Simulation summary

Within GGA-PBEsol, the (1 1 0) face of monoclinic Na5Cl4Br in No. 12 (7.6 Å thin film) is found to have a conduction band minimum below the vacuum level of 2.08 eV.
A sheet of Ti2ZrHfS8 was studied in TM, where its conduction band minimum below the vacuum level equals 5.58 eV.
The (1 1 0) face of tetragonal AgCs5Br4 in No. 139 (7.2 Å thin film) was studied in HSE, where its conduction band minimum below the vacuum level equals 1.18 eV.
Within HISS, the (11-20) face of rhombohedral CuAgF6 in No. 148 (7.9 Å thin film) is found to have a conduction band minimum below the vacuum level of 8.92 eV.
Within WC, the (1 0 0) face of tetragonal AgCsCl2 in No. 129 (9.9 Å thin film) is found to have a conduction band minimum below the vacuum level of 3.08 eV.
The (11-20) face of hexagonal Ga2CuInO4 in No. 187 (4.5 Å thin film) was studied in HSE, where its conduction band minimum below the vacuum level equals 4.04 eV.
The (1 0 0) face of tetragonal TlAuS2 in No. 127 (7.4 Å thin film) was studied in GGA-PBEsol, where its conduction band minimum below the vacuum level equals 4.95 eV.
The (11-20) face of hexagonal ScSH in No. 187 (5.2 Å thin film) was studied in HSE03, where its conduction band minimum below the vacuum level equals 3.54 eV.
The (1 1 0) face of monoclinic HfIn2Cl2Br4 in No. 12 (11.7 Å thin film) was studied in LDA, where its conduction band minimum below the vacuum level equals 4.04 eV.
When InCuS2 (chalcopyrite, I-42d) is measured, the electron affinity is 4.04 eV. The (11-20) face of rhombohedral InCuS2 in No. 160 (5.8 Å thin film) was studied in HSE, where its conduction band minimum below the vacuum level equals 4.24 eV.
The (1 0 0) face of tetragonal LiRbCl2 in No. 129 (11.8 Å thin film) was studied in r²SCAN, where its conduction band minimum below the vacuum level equals 1.01 eV.
A sheet of Pt3S2Se4 was studied in HSEsol, where its conduction band minimum below the vacuum level equals 4.33 eV.
The (11-20) face of trigonal ZnHg2Se3 in No. 156 (10.5 Å thin film) was studied in HSE, where its conduction band minimum below the vacuum level equals 4.50 eV.
Within HSEsol, the (0 0 1) face of monoclinic WCa2O5 in No. 5 (16.1 Å thin film) is found to have a conduction band minimum below the vacuum level of 1.32 eV.
The (1 1 0) face of tetragonal Sr2SbBr in No. 141 (9.2 Å thin film) was studied in HISS+SOC, where its conduction band minimum below the vacuum level equals 2.45 eV.
Within r²SCAN, the (1 0 0) face of tetragonal FeCuCa2O3S in No. 129 (7.5 Å thin film) is found to have a conduction band minimum below the vacuum level of 3.77 eV.
The (1 0 0) face of VLuO3 perovskite (8.3 Å thin film) was studied in r²SCAN, where its conduction band minimum below the vacuum level equals 3.18 eV.
Within HSE, the (1 1 0) face of monoclinic ZnLiRbO2 in No. 12 (12.7 Å thin film) is found to have a conduction band minimum below the vacuum level of 1.17 eV.
Within r²SCAN+rVV10, the (3 1 1) face of α-Sn in No. 227 (H-capped slab of thickness 5.9 Å) is found to have a conduction band minimum below the vacuum level of 3.58 eV.
The (1 0 0) face of monoclinic TiHfS4 in No. 4 (11.6 Å thin film) was studied in r²SCAN, where its conduction band minimum below the vacuum level equals 5.55 eV.
Within r²SCAN+D3(BJ), a sheet of Sc2Se3 in P-3m1 (2 layers) is found to have a conduction band minimum below the vacuum level of 4.96 eV.
The (0 0 1) face of monoclinic TaInO4 in No. 12 (19.9 Å thin film) was studied in HSE, where its conduction band minimum below the vacuum level equals 5.28 eV.
Within HSE, the (11-20) surface of SnGeSiO6 in P312 (9.6 Å film) is found to have a conduction band minimum below the vacuum level of 5.52 eV.
S(Te) in a sheet of ScTeI (1 out of 12) was studied in r²SCAN (remark: doubtful), where its conduction band minimum below the vacuum level equals 4.37 eV.
Within HSE12s, the (0 1 0) face of orthorhombic ZrLi2O3 in No. 65 (14.2 Å thin film) is found to have a conduction band minimum below the vacuum level of 1.70 eV.
Within HSE, the (10-11) face of trigonal Ba2SeH2 in No. 164 (6.9 Å thin film) is found to have a conduction band minimum below the vacuum level of 1.25 eV.
Within mBEEF, the (11-20) face of rhombohedral PbBaF6 in No. 148 (7.4 Å thin film) is found to have a conduction band minimum below the vacuum level of 5.94 eV.
The (010) surface of CuCd2InSe4 in Cm (10.5 Å film) was studied in GGA-PBEsol, where its conduction band minimum below the vacuum level equals 4.45 eV.
Within HSE, the (11-20) face of trigonal Sr3SSe2 in No. 164 (10.8 Å thin film) is found to have a conduction band minimum below the vacuum level of 1.95 eV.
The (1 1 0) face of orthorhombic Bi2SeO6 in No. 68 (8.0 Å thin film) was studied in SCAN+rVV10, where its conduction band minimum below the vacuum level equals 3.98 eV.
The (1 1 0) face of triclinic CdLiBO3 in No. 2 (8.8 Å thin film) was studied in r²SCAN+D3(BJ), where its conduction band minimum below the vacuum level equals 2.60 eV.
Within r²SCAN, the (1 1 0) face of tetragonal ScRbO2 in No. 122 (10.5 Å thin film) is found to have a conduction band minimum below the vacuum level of 1.22 eV.